Q: What does r2SCAN give for Lu₁₅ZrO₂₄ (C2, monoclinic)?
A: The ρ is 9.28 g/cm3.

Task: estimate the r2SCAN result for AlPO4 (P63mc).
Answer: ρ 1.93 g/cm3
When AlPO4 (phase not stated) is measured, the density is 2.56 g/cm³ (specific gravity).

Q: What does r2SCAN give for Ba₅Pt (Cm, monoclinic)?
A: The ρ is 4.51 g/cm3.

Q: What does r2SCAN+rVV10 give for Cs₃BiCl₆ (C2/c, monoclinic)?
A: The ρ is 3.88 g/cm3.
Measurements on it find a density of 3.64 g/cm³ (298 K).

Task: estimate the r2SCAN+rVV10 result for C₁₂H₉N₂O₅PV (P2₁/m, monoclinic).
Answer: ρ 1.94 g/cm3

Task: estimate the r2SCAN result for Ba₂Mg₄AgIn₃ (P4̄m2, tetragonal).
Answer: ρ 4.68 g/cm3

Q: What does r2SCAN+rVV10 give for C₁₄H₆CuN₇ (C222₁, orthorhombic) (remark: elastically unstable)?
A: The ρ is 1.53 g/cm3.

Task: estimate the r2SCAN+U result for NiTiTaO6 (P42nm).
Answer: ρ 6.67 g/cm3

Task: estimate the r2SCAN result for La3NiAu3 (Imm2).
Answer: ρ 9.96 g/cm3

Task: estimate the r2SCAN+U result for FeCr₄F₁₂ (Immm, orthorhombic).
Answer: ρ 3.65 g/cm3

Task: estimate the r2SCAN+rVV10 result for Tl₂LaP₂S₇ (C2/m, monoclinic).
Answer: ρ 4.59 g/cm3

Q: What does r2SCAN give for SrCuMnSe₃ (P2₁/m, monoclinic)?
A: The ρ is 5.40 g/cm3.